Calculated properties

ZrTiN (Cmmm), (010) surface, 15.4 Å film; DFT-LDA (remark: doubtful: it includes the strain energy of another functional's geometry); surface energy: 2.9 J/m²
orthorhombic Cl8 K5 Mn1 Na1 (Immm); DFT (PBEsol) (remark: doubtful); mean electron effective mass: 8.22 electron masses
hexagonal N5 Ta2 W3 (P-6m2), substitutional Nb on the W site (site 2 of 2), sublattice concentration 1/12; DFT (PBE); density of states within about 0.4 eV of the Fermi level: 0.386 states/eV per atom
HfZr3CN3 (P3m1); PET-OMAD-S (machine-learned potential); formation energy: -1.6 eV per atom
SrBr2 (Pnma); HSE06@PBE; calculated smallest direct gap: 5.510 eV
(110) cubic double perovskite Ba2YNbO6 surface, film thickness 5.9 Å; WC; ionization potential: 4.8 eV
monoclinic Mo1 Te4 W1 (Pm), nanosheet, layer count 2; DFT-LDA; density of states within about 0.2 eV of the Fermi level: 0.235 states/eV per atom
LaIn3 (Pm-3m), (111) surface, 10.9 Å film; PBEsol+D3(BJ); work function: 3.6 eV
tetragonal Al2 In1 P3 (I-4m2), substitutional Ge on the In site, sublattice concentration 1/5; DFT (PBEsol) (remark: doubtful); net spin moment of the cell: 0.364 μB; largest spin moment on one atom: 0.035 μB
monoclinic C4 Si5 Sn3 (Pm); rSCAN (remark: doubtful: it includes the strain energy of another functional's geometry); formation energy: 0.6 eV per atom
cadmoselite (CdSe), substitutional I on the Se site, 25% I doping; DFT (PBE); lattice constant a: 4.436 Å; lattice constant c: 7.766 Å; mean distance from the doped site to its 4 nearest neighbours: 3.123 Å; change in volume per atom: 10.88 %
tetragonal Al2 Bi1 La1 O6 (I-42m), neutral vacant Al site, 40-atom supercell, elemental reference states; MACE-MPA-0 (machine-learned potential); formation energy: 8.9 eV